| Formula | Symmetry | Case | Theory | Result |
|---|---|---|---|---|
| CsPO$_2$H$_2$ | Pnma | (0 1 0) slab, t$_{film}$ = 9.9 Å | HSE06 | electron affinity 0.62 eV |
| Ni$_4$Pd$_3$ | R3m | - | PBEsol | volume 12.4 Å³ per atom |